## MnCo2Ge [Fm-3m], point defect Ta_Ge, doped with 25% tantalum
HSE results
density of states within about 0.4 eV of the Fermi level: 0.385 states/eV per atom
spin polarisation near the Fermi level: -32.26 %
net spin moment of the cell: 22.06 μB
largest spin moment on one atom: 3.777 μB

## dizirconium silicide [I4/mcm], point defect Ba_Zr, sublattice concentration 1/16
HISS results
density of states within about 0.4 eV of the Fermi level: 0.463 states/eV per atom

## plutonium tribromide [Cmcm]
PBEsol+U results
remark: doubtful
density of states within about 0.4 eV of the Fermi level: 0.002 states/eV per atom

## nickel monosilicide [Pmmn], point defect Sn_Si, sublattice concentration 1/16
LDA results
remark: doubtful: the cells may differ in a second way, such as a distortion that only some of them made, so their differences needn't come from the stated change
density of states within about 0.4 eV of the Fermi level: 0.318 states/eV per atom

## PtPdAgGa [P4mm], point defect Pb_Ga, sublattice concentration 1/8
HSEsol results
density of states within about 0.4 eV of the Fermi level: 0.209 states/eV per atom

## Co3Pd [I4/mmm], point defect Cu_Co (site 2 of 2), doped with 6.67% copper
GGA-PBEsol results
density of states within about 0.4 eV of the Fermi level: 1.050 states/eV per atom
spin polarisation near the Fermi level: -67.42 %
net spin moment of the cell: 25.98 μB
largest spin moment on one atom: 1.800 μB

## HfTiMoNi [P4mm], point defect V_Ti×, periodic cell with 32 atoms
HSE results
density of states within about 0.4 eV of the Fermi level: 0.605 states/eV per atom

## HfTa2Nb3C6 [P3m1]
TM results
density of states within about 0.4 eV of the Fermi level: 0.323 states/eV per atom

## rock-salt thorium monocarbide
r²SCAN results
density of states within about 0.4 eV of the Fermi level: 0.413 states/eV per atom

## Ru3IrNiAl5 [P4mm]
r²SCAN results
density of states within about 0.4 eV of the Fermi level: 0.468 states/eV per atom

## La2AuGe [P4/mmm], Cu substituting for Au, 1 in 8
HSE results
density of states within about 0.4 eV of the Fermi level: 0.654 states/eV per atom

## YCo3Cu2 [P6/mmm], point defect Ir_Co, sublattice concentration 1/18
HSE results
density of states within about 0.4 eV of the Fermi level: 0.284 states/eV per atom
spin polarisation near the Fermi level: 9.39 %
net spin moment of the cell: 26.55 μB
largest spin moment on one atom: 2.007 μB

## ZrNi2Zn3 [P6/mmm], point defect V_Zr×, periodic cell with 36 atoms
GGA-PBEsol results
density of states within about 0.4 eV of the Fermi level: 0.633 states/eV per atom

## TaV2SnS8 [P2/m]
rVV10 results
density of states within about 0.4 eV of the Fermi level: 0.550 states/eV per atom
spin polarisation near the Fermi level: 60.82 %
largest spin moment on one atom: 1.442 μB

## β-molybdenum diboride [R-3m], point defect Se_B (site 1 of 2), sublattice concentration 1/16
GGA-PBEsol results
density of states within about 0.4 eV of the Fermi level: 0.264 states/eV per atom

## ordered Sr0.5Ca0.5Bi3 [P4/mmm], point defect Bi_Ca×, periodic cell with 32 atoms
GGA-PBEsol results
remark: doubtful
density of states within about 0.4 eV of the Fermi level: 0.576 states/eV per atom

## La2AgAl7 [P-4m2], neutral Al vacancy (site 3 of 5), 40-atom cell
r²SCAN+D3(BJ)-ATM+SOC results
density of states within about 0.4 eV of the Fermi level: 0.296 states/eV per atom

## Zr2TiGa2 [C2/m]
optB88-vdW results
density of states within about 0.4 eV of the Fermi level: 0.945 states/eV per atom

## TiVAl2 [P4/mmm], Nb substituting for Ti, 1 in 9
HSE results
density of states within about 0.4 eV of the Fermi level: 0.459 states/eV per atom

## La2Ni2Au [Cmmm], Ba substituting for La, 25% Ba
HISS results
density of states within about 0.4 eV of the Fermi level: 0.504 states/eV per atom

## Ba2N2F [C2/c]
r²SCAN results
density of states within about 0.4 eV of the Fermi level: 0.347 states/eV per atom

## MgAg2Sn [P4/mmm]
rVV10 results
density of states within about 0.4 eV of the Fermi level: 0.305 states/eV per atom

## Ti5Pt3 [P63/mcm], point defect V_Ti× (15-fold site), periodic cell with 32 atoms
r²SCAN results
density of states within about 0.4 eV of the Fermi level: 1.027 states/eV per atom

## Sr2InAs2 [Cc], point defect H_i×, periodic cell with 30 atoms
GGA-PBEsol results
density of states within about 0.4 eV of the Fermi level: 0.217 states/eV per atom